Computed values

Calculations on the gas-phase dissociative electron attachment e⁻ + TeCl(NMe2) → Te(NMe2) + Cl⁻ with ωB97M-V//ωB97X-D3(BJ) (remark: not checked against measurements) yield a reaction threshold energy from thermochemistry at 0 K of -0.84 eV.
Calculations on Mg on In's site in ZnInGaO4 (space group R3m) (ordered model, charge +1, no free-carrier scattering, 1e20 defects/cm³, averaged over directions) with HSE06 (partly with r2SCAN force constants) + T-matrix and Boltzmann transport (remark: the same calculation in r2SCAN missed its lab check on dopants that give free carriers; the defect's scattering is probably a little low; the real, disordered material conducts heat much less well) yield a κ_lat at room temperature with boundary scattering (L = 20 nm) of 4.85 W/mK, a κ_lat at room temperature with boundary scattering (L = 100 nm) of 7.96 W/mK and a κ_lat at room temperature with boundary scattering (L = 1000 nm) of 13.1 W/mK.
Calculations on an ordered monolayer of the thiol C2H6S (R-SH → RS* + ½ H2, R = ethyl) on bare Co(0001) substrate (5.44 molecules/nm², 2 per cell) with BEEF-vdW on rev-vdW-DF2 geometries (remark: not checked against measurements) yield an energy of reaction per attached molecule starting from the unfunctionalised substrate and the gas (negative if downhill) of -1.27 eV and a bare-substrate work function of 5.14 eV.
Calculations on the formation of Ti(N(CH3)2)2Cl* and Al(C2H5)2Cl* from Ti(N(CH3)2)2Cl2* and Al(C2H5)2* on the Al termination of Al3Ti(110) with r2SCAN+rVV10//rev-vdW-DF2 (remark: this method puts whole depositions too far uphill) yield a ΔE of reaction with adsorbates at infinite separation of 0.16 eV.
With LAK on r2SCAN geometries, we obtain for an O atom (bonded to 2 Ga and 1 Zn at 1.85 to 1.94 Å) in amorphous 1:1:2 indium-gallium-zinc oxide (quenched sample no. 3, free of defects) (remark: such values missed their lab check; a learned potential made the glass) a ¹⁷O C_Q of 4.31 MHz.
Calculations on an adlayer of atomic C on Ni/Si-terminated NiSi(111) (1.16 nm² cell) with optB88-vdW//rev-vdW-DF2 (remark: not checked against measurements; the surface itself rearranges; at best metastable in rev-vdW-DF2) yield an average formation energy per adsorbate with respect to CH4 and H2 gases, 13.0 adsorbates/nm² of 2.34 eV.
Calculations on a metal with a share of the trapped electrons at an O vacancy (charge 0) in amorphous In-Ga oxide (In:Ga = 3:1) with r2SCAN ΔSCF (remark: not checked against measurements; a learned potential made the glass; some sites may ionize in a larger cell) yield an average Ga 2p binding energy shift for 9 sites occupied by Ga, with respect to the Ga average in the defect-free film of -0.45 eV, a ΔEB(Ga 2p) relative to the Ga average in the defect-free film (minimum of 9 Ga sites) of -0.91 eV, a ΔBE(Ga 2p) relative to the Ga mean in the defect-free film (max of 9 Ga sites) of -0.14 eV and a 1-sigma scatter of the Ga 2p core-electron binding energy shift (ΔCEBE) across 9 sites where the atom concerned is gallium of 0.24 eV.
Calculations on the (3 2 -1) surface of tungsten silicide (C11b structure, unreconstructed, vicinal to (110), third lowest-energy edge termination in PBEsol at midway chemical potentials, whose least coordinated atom is W with 5 neighbours, with 1 fewer Si atom per period than the crystal and its terraces would have) with RPBE on rescaled PBEsol geometries (remark: not checked against measurements) yield a vacuum work function of 3.89 eV.
Calculations on Si-terminated fluorite CoSi2(111) with one adsorbed Si atom per cell (cut with its top layer 0.77 Å above the next (Co) layer, 147 Å² surface cell) with r2SCAN yield an avg. Co-Si bond length, deposit–substrate of 2.54 Å and an average Si-Si bond length between deposited atoms and substrate atoms of 2.45 Å.
Calculations on the reaction Hf(NMe2)4 → Hf(NMe2)3* + NMe2* (dissociative adsorption) on adsorbate-free β-Si3N4(0001) (1.50 nm² slab cell) with rev-vdW-DF2//r2SCAN+rVV10 (remark: r2SCAN+rVV10 missed its lab check on barriers; a higher saddle may lie on the way; the saddle may be that of another motion) yield an Ea from the adsorbed state of 0.78 eV and a saddle-point energy relative to the separated reactants of -4.83 eV.
With rev-vdW-DF2, we obtain for RhAl(110) slab with Al/Rh termination and a CH3CH(CH2)CH3 adsorbate layer (simulation cell of 1.01 nm² in the surface plane) (remark: lies above a mixture of thinner and denser layers in rev-vdW-DF2) a work function Φ at 2.0 nm⁻² of 4.48 eV and a layer-averaged Bader charge of the adsorbates at a surface density of 2.0 nm⁻² of -0.22 e.
Calculations on a C atom (in C3H6O; bonded to O and 2 C, and to C of the surface) of reacted acetone (turned into C4H9O (with CH3 from the slab, on Si)) on amorphous SiO2 surface at a coverage of 4.1 Si-CH3 groups per nm² (areal coverage of 0.69 per square nanometer) with r2SCAN on r2SCAN+rVV10 geometries (remark: one small patch, and a learned potential made the glass; other products may be lower) yield an atoms-in-molecules (AIM) charge on C in the ground state of 0.54 e, a Bader charge of C with the core hole (hole charge included) of -0.54 e and a Bader electron gain ΔN of the adsorbate in response to core ionization (overestimates the transferred charge) of 0.62.
Calculations on N occupying the oxygen site in amorphous 3:1:1 In-Ga-Zn oxide (site-averaged) with HSE06 (relaxed in HSE06) (remark: a learned potential made the glass; not checked against measurements, and a related check on crystals missed; the RPA puts such levels lower in energy) yield a charge-state transition level (+/-) under the CBM of 0.54 eV.
With r2SCAN, we obtain for Y-doped tetragonal (P42/nmc) Hf0.5Zr0.5O2 with Y on 12.5% of cation sites and compensating vacancies on 3.12% of O sites (Hf14Zr14Y4O62 SQS supercell, one configuration, matched to the polar phase's (111) plane at -2% biaxial strain, own lowest-energy orientation) (remark: not checked against measurements; the tetragonal cell is distorted, and is tetragonal only on average) a calculated VBM–CBM gap (counting any defect levels) of 4.51 eV.
With HSE06 on r2SCAN geometries, we obtain for a Zn atom (neighbours O at 1.89, 1.99 and 2.00 Å; nearest metal Zn at 2.85 Å; 2.96 Å from the defect) at an O vacancy (charge +1; the missing O was bonded to 2 Ga and 1 Zn; nearest metals Ga at 1.7 Å, Ga at 2.9 Å, Zn at 3.0 Å, Ga at 3.0 Å and Ga at 3.7 Å) in amorphous oxide of Ga and Zn in the atomic ratio 1:1 (remark: not checked against measurements; a learned potential made the glass; the isotropic part lacks core polarization; this form is never the stable one in HSE06) a ⁶⁷Zn isotropic hyperfine parameter A_iso of 2.4 MHz, a zinc-67 principal hyperfine parameter A of smallest magnitude of 2.1 MHz, a ⁶⁷Zn hyperfine coupling Ayy (intermediate-magnitude principal value) of 2.1 MHz and a ⁶⁷Zn HFC tensor principal value of greatest magnitude of 2.9 MHz.
Calculations on a twin boundary along (413) in the β phase of tin with r2SCAN (remark: not checked against measurements; r2SCAN puts another bulk phase lower; a lower structure may exist; may depend on the cell's size) yield a separation work with plain, relaxed crystal surfaces as the final state of 0.77 J/m^2.
With r2SCAN on r2SCAN+rVV10 geometries, we obtain for a surface W atom (bonded to 10 W, and to C and O of the adsorbate; 0.2 Å above the adsorbate-free surface's top heavy atom; one of 2 alike) beside reacted acetic acid (split into C2H4O (on W) and O (on W)) on bare W(110) (coverage 0.88 per nm²) (remark: other products may be lower) an atoms-in-molecules (AIM) charge on W in the ground state of 0.62 e, a Bader charge of W with the core hole (hole charge included) of 0.05 e and a full span of initial-state W 4f7/2 XPS shifts within the set of like atoms (highest − lowest) of 0.09 eV.
With r2SCAN+rVV10//rev-vdW-DF2, we obtain for CH2NH2 adsorbed on the Si-terminated Mo3Si(110) surface (remark: the same calculation in rev-vdW-DF2 missed its lab check) a formation energy relative to CH4(g), NH3(g) and H2(g) of 0.32 eV.
Calculations on the initial uptake of (cyclopentadienyl)tris(dimethylamido)hafnium after the inhibitor butylphosphonic acid (100 Pa; a layer with a one-molecule gap in each cell wherever it stays) on bare Cu(111) as against amorphous SiO2 with 4.1 × 10¹⁴ OH/cm² (precursor partial pressure 10 Pa) with transition-state theory on optB88-vdW//r2SCAN+rVV10 (no better than guessing on published processes) (remark: r2SCAN+rVV10 missed its lab check on sticking probabilities; first steps on ideal surfaces, not a film's selectivity; one patch of a glass that a learned potential made; the slab has a lower form; this approach missed its lab check on selectivity; uptake on Cu(111) is rough; uptake on SiO2 may be too high) yield a log10 of the uptake selectivity for Cu(111) over SiO2 (ratio of rates) at 150 °C of -19.2, a log10 of the uptake selectivity for Cu(111) over SiO2 (ratio of rates) at 250 °C of -16.8 and a log10 of the uptake selectivity for Cu(111) over SiO2 (ratio of rates) at 350 °C of -15.1.
Calculations on gaseous RhOCl2⁻ (triplet, anion of: dichlorooxorhodium) with ωB97X-D3(BJ) yield a zero-point energy EZP of 0.119 eV.
With HSE06, we obtain for the H-vacancy pair (H_i–V_N) in sinoite (disilicon dinitride oxide) (charge -1, spin 1/2, about C1 symmetry, nucleus: N with 3 Si at 1.71 to 1.81 Å, 1.81 Å from the atom with the most spin) (remark: this charge is never the stable one) an atomic p spin population ρp (PAW sphere) of 0.027 electrons.
With r2SCAN, we obtain for an O atom (bonded to 3 In; to 2 In and 1 Ga without the defect; 1.79 Å from the defect) at an O vacancy (charge +2; the missing O was bonded to 2 In and 1 Ga; nearest metals In at 2.0 Å, In at 2.4 Å, Ga at 2.6 Å, Ga at 3.0 Å and Ga at 3.4 Å) in amorphous 3:2:1 indium-gallium-zinc oxide (remark: not checked against measurements; a learned potential made the glass; without the cell's charged background, about 0.2 eV higher per unit of positive charge; with the core hole its sign may differ) an O 1s binding energy shift without final-state effects, relative to the O average in the defect-free film of 0.27 eV and an O 1s binding energy shift in the initial-state approximation, relative to the same atom without the defect of 0.17 eV.
Calculations on the etch step *In + *PH + HF(g) + NH3(g) → *In-F + *PH-H + NH3(g) (HF splitting its H-F bond over In and PH, with NH3 as the proton's relay) on InP(100)-(2×2), ending in P dimers with one H each (lateral cell area of 1.39 nm²) with RPBE//r2SCAN+rVV10 (remark: not checked against measurements) yield a combined adsorption energy of the two reactant molecules before reaction (negative = exothermic) of -0.62 eV, a net reaction energy including product desorption, relative to the separated reactants of -0.26 eV, a ΔE from separated reactants to adsorbed products, prior to desorption of -0.19 eV and a desorption energy of the product molecule of -0.07 eV.
With HSE06//r2SCAN+rVV10, we obtain for rearranged fluorinated rutile TiO2(110) with F at terminal and bridging sites, after HF adsorption to a coverage of 7.0 nm⁻² (lateral cell area of 1.15 nm²) (remark: a rebuilt layer, which a real surface needn't reach; sensitive to the slab's thickness) a change in vacuum level on surface modification, aligned to the potential in the slab interior of -0.42 eV.